First-principles data

- amorphous InGaZnO4 of low density (4.75 g/cm³), O atom (bonded to 1 In, 1 Ga and 1 Zn at 1.88 to 2.25 Å), defect-free, quenched sample 3: r2SCAN with semicore states (remark: such values missed their lab check; a learned potential made the glass) quadrupole coupling C_Q of ¹⁷O 3.81 MHz